* oxidative attack by aqueous peroxyacetic acid on the Ge–H bond of the Ge model cluster Ge(GeH3)2F-H, 3 more waters included explicitly, 1 mol dm⁻³ etchant, oxidation proceeds stepwise: ωB97M-V/SMD//B3LYP-D4 (remark: this method missed its lab check; B3LYP-D4 and ωB97M-V disagree, so the saddle may be misplaced; probably too high, as this functional overestimates saddles with a long O-O bond; ωB97M-V's barriers for Ge and SiGe are far above those from measured etch rates) Gibbs energy barrier at 25 °C (largest rise from the reactants or any minimum reached first) 124.8 kJ/mol, log10 of the Eyring rate per bond in s⁻¹ (25 °C, 1 mol/L of etchant) -9.1, log10 of the second-order Eyring rate constant per bond in L mol⁻¹ s⁻¹ (25 °C, dilute limit) -9.1
* Si-C hydrolysis step in acidic wet etching of low-k OSG (modeled by the SiF3-CH3 cluster) with aqueous H3O⁺, 3 additional explicit water molecules, 1 M etchant, associative mechanism: ωB97M-V/C-PCM//B3LYP-D4 (remark: this method missed its lab check; probably too high, as the hydronium must stay beside the bond) Gibbs energy barrier at 25 °C (largest rise from the reactants or any minimum reached first) 198.5 kJ/mol, log10 of the Eyring rate per bond in s⁻¹ (25 °C, 1 mol/L of etchant) -22.0
* Si–N bond rupture upon H2SO4 attack on the silicon nitride model compound Si(OH)3-NHSiH3 in aqueous media, 3 more waters included explicitly, 1 mol dm⁻³ etchant with its components already associated, proceeds associatively: PBE0-D3(BJ)/SMD//B3LYP-D4 (remark: this method missed its lab check; ωB97M-V's Si-N barriers are far below those from measured etch rates) Gibbs energy barrier at 25 °C (largest rise from the reactants or any minimum reached first) 29.0 kJ/mol, log10 of the Eyring rate per bond in s⁻¹ (25 °C, 1 mol/L of preassociated etchant) 7.7
* F⁻-induced Si–O bond scission in Si(OSiH3)2(CH3)–OSiH3 (low-k SiCOH cluster model) in aqueous solution, 3 additional explicit water molecules, 1 M etchant, associative mechanism: LC-ωPBE-D3(BJ)/SMD//B3LYP-D4 (remark: this method missed its lab check) Gibbs energy barrier at 25 °C (largest rise from the reactants or any minimum reached first) 90.9 kJ/mol, log10 of the Eyring rate per bond in s⁻¹ (25 °C, 1 mol/L of etchant) -3.1
* aqueous cleavage of the Si-O bond of SiF3-OSO2OH (a cluster model of SiO2 in sulfuric acid) by HF2⁻, microsolvated by 3 extra waters, 1 mol/L etchant, associative route, not the most favorable path found: r²SCAN-D4/SMD//B3LYP-D4 (remark: this method missed its lab check; rough, as a constrained structure stands in for a saddle) Gibbs energy barrier at 25 °C (largest rise from the reactants or any minimum reached first) 20.1 kJ/mol
* Si–N acid hydrolysis with H3O⁺(aq) at Si(NH2)2-NH in cyclo-Si(NH2)2NH(SiH2NH) (Si3N4 cluster model), 3 additional explicit water molecules, 1 M etchant, associative mechanism: LC-ωPBE-D3(BJ)/SMD//B3LYP-D4 (remark: this method missed its lab check; probably overstates the barrier, as another protonated group would leave first; ωB97M-V's Si-N barriers are far below those from measured etch rates) Gibbs energy barrier at 25 °C (largest rise from the reactants or any minimum reached first) 16.7 kJ/mol, log10 of the Eyring rate per bond in s⁻¹ (25 °C, 1 mol/L of etchant) 9.9
* hydrolysis of the Ge–O bond of Ge(OH)3-OSiH3 (a cluster model of SiGe oxide) in aqueous solution, alt. to lowest path found, associative mechanism, pure H₂O, 3 additional explicit H₂O: r²SCAN-D4/SMD//B3LYP-D4 (remark: this method missed its lab check) Gibbs energy barrier at 25 °C (largest rise from the reactants or any minimum reached first) 38.2 kJ/mol
* aqueous cleavage of the Si-B bond of Si(OH)3-BH3⁻ (a cluster model of boron-doped silicon) by HF, 3 extra explicit H2O, [etchant] = 1 M, direct route, no adduct: r²SCAN-D4/SMD//B3LYP-D4 (remark: this method missed its lab check) Gibbs energy barrier at 25 °C (largest rise from the reactants or any minimum reached first) 58.5 kJ/mol, log10 of the Eyring rate per bond in s⁻¹ (25 °C, 1 mol/L of etchant) 2.5
* the aqueous cleavage of the Si-N bond of Si(OSiH3)(NH2)2-NHSiH3 (a cluster model of silicon oxynitride) by HF with H3O⁺, 3 further explicit waters, etchant at 1 mol/L, its parts already together, an alternative to the lowest path found, associative path: PBE0-D3(BJ)/SMD//B3LYP-D4 (remark: this method missed its lab check; ωB97M-V's Si-N barriers are far below those from measured etch rates) Gibbs energy barrier at 25 °C (largest rise from the reactants or any minimum reached first) 25.9 kJ/mol
* Ge–O bond cleavage in GeH(GeH3)2–OH (germanium cluster model) by HF in aqueous solution, 3 additional explicit water molecules, 1 M etchant, associative mechanism: LC-ωPBE-D3(BJ)/SMD//B3LYP-D4 (remark: this method missed its lab check) Gibbs energy barrier at 25 °C (largest rise from the reactants or any minimum reached first) 64.0 kJ/mol, log10 of the Eyring rate per bond in s⁻¹ (25 °C, 1 mol/L of etchant) 1.6
* the aqueous cleavage of the Hf-O bond of Hf(OH)3-OAl(OH)2(H2O) (a cluster model of doped or mixed HfO2) by H3PO4, 3 further explicit waters, etchant at 1 mol/L, an alternative to the lowest path found, a path on which the metal first binds the new group: r²SCAN-D4/SMD//B3LYP-D4 (remark: this method missed its lab check; the metal has fewer neighbors than in many solids, so may react far more easily than its film; the metal may hold too few waters; ωB97M-V's barriers on metals are below measured ones; forms with a further bridge, which can be much lower, were left out) Gibbs energy barrier at 25 °C (largest rise from the reactants or any minimum reached first) 53.3 kJ/mol
* F⁻-mediated splitting of GeHF2-SiH3 (SiGe model cluster) at its Ge–Si bond under aqueous conditions, 3 additional explicit water molecules, 1 M etchant, associative mechanism: ωB97M-V/SMD//B3LYP-D4 (remark: this method missed its lab check; B3LYP-D4 and ωB97M-V disagree, so the saddle may be misplaced; ωB97M-V's barriers for Ge and SiGe are far above those from measured etch rates) Gibbs energy barrier at 25 °C (largest rise from the reactants or any minimum reached first) 145.8 kJ/mol, log10 of the Eyring rate per bond in s⁻¹ (25 °C, 1 mol/L of etchant) -12.7, log10 of the second-order Eyring rate constant per bond in L mol⁻¹ s⁻¹ (25 °C, dilute limit) -12.7